Calculated properties

Calculations on SrAcAlTiO₆ (F4̄3m) with HSE06 (remark: without LO-TO splitting) yield a maximum zone-center phonon frequency (no LO-TO splitting) of 802 cm^-1.
Calculations on EuIn₁₁Ge₆Te₃₅I (P1) with r2SCAN+rVV10 yield a theoretical band gap E_g of 0.3 eV.
With r2SCAN, we obtain for NdMo₆Sb₂Te₆ (R3̄) a ρ of 7.67 g/cc, a decomposition energy ΔE_d (compound minus competing phases) of 100 meV/atom and a DOS at the Fermi level of 0.33 per eV per atom.
Calculations on Zn₂GeTe₄ (I4̄) with r2SCANh yield a net magnetization of 0.0 μB per atom.